Ga3P2As in P3m1 | GGA-PBEsol (remark: doubtful) | effective mass of electrons: 0.09 m_0
HfZrGe2O8 in Pm | GGA-PBE | effective mass of electrons: 0.70 m_0
HfSi5N8 in R-3m, on the lattice of GeSi5N8 | r²SCAN | effective mass of electrons: 0.46 m_0
ordered Mg0.25Zn0.75O in Pmm2, biaxial ε∥ = -1.5%, (001) plane | BLYP+D3 | effective mass of electrons: 0.22 m_0
Sn3GeO8 in C2/m, +3% biaxial strain in the (001) plane | GGA-PBE | effective mass of electrons: 0.14 m_0
P4O3S3 in C2 | r2SCAN+D3(BJ)-ATM | effective mass of electrons: 0.67 m_0
Al4TeSe2S, 2D sheet | r²SCAN | effective mass of electrons: 0.44 m_0
K2Sn2Se5 in C2/c, at 4.5 gigapascals | DFT-LDA | effective mass of electrons: 0.33 m_0